## Σ37 (750)[001] symmetric tilt grain boundary in bcc W
r²SCAN results
site-to-nucleus distance of the largest interstitial site: 2.05 Å

## the (321) twin boundary in θ-CuAl2
r²SCAN results
site-to-nucleus distance of the largest interstitial site: 2.05 Å

## the asymmetric 44.4° grain boundary (1 -11 5)/(-1 -1 1) (Σ21) in fluorite NiSi2
r²SCAN results
site-to-nucleus distance of the largest interstitial site: 2.63 Å

## bcc Mo symmetric tilt GB (Σ = 33, boundary plane (118), rotation axis [1$\bar{1}$0])
r²SCAN results
site-to-nucleus distance of the largest interstitial site: 2.03 Å

## the Σ5 (310)[001] symmetric tilt grain boundary in fcc Ag
r²SCAN results
site-to-nucleus distance of the largest interstitial site: 2.33 Å

## ($\bar{1}$12) twin boundary in monoclinic ZrO$_{2}$
r²SCAN results
remark: a lower structure may exist; may depend on the cell's size
site-to-nucleus distance of the largest interstitial site: 2.26 Å

## asymmetric 44.4° grain boundary (1 -11 5)/(-1 -1 1) (Σ21) in fcc Cu
r²SCAN results
site-to-nucleus distance of the largest interstitial site: 1.95 Å

## fcc Ir grain boundary (Σ11, asymmetric tilt, planes (77$\bar{1}$)/($\bar{5}$$\bar{5}$7), rotation axis [1$\bar{1}$0])
r²SCAN results
site-to-nucleus distance of the largest interstitial site: 2.13 Å

## the Σ3 (55-1)/(117)[1-10] asymmetric tilt grain boundary in fcc Au
r²SCAN results
site-to-nucleus distance of the largest interstitial site: 2.20 Å

## (11$\bar{2}$7) twin in WC-type TaN
r²SCAN results
site-to-nucleus distance of the largest interstitial site: 2.07 Å

## CsCl-type IrAl Σ3 (110)/(114)[1$\bar{1}$0] asymmetric tilt grain boundary
r²SCAN results
site-to-nucleus distance of the largest interstitial site: 2.13 Å

## the asymmetric 48.9° grain boundary (1 -4 0)/(-10 -2 7) (Σ51) in L12 Al3Sc
r²SCAN results
site-to-nucleus distance of the largest interstitial site: 2.42 Å